First-principles data

MACE-MPA-0 (machine-learned potential) gives GaBa<sub>5</sub> (space group P4/mmm, #123) a ΔH<sub>f</sub> of -0.11 eV per atom.

SevenNet-0 (machine-learned potential) gives Rb3SeO4F (space group P-43m) a ΔH<sub>f</sub> of -1.70 eV per atom.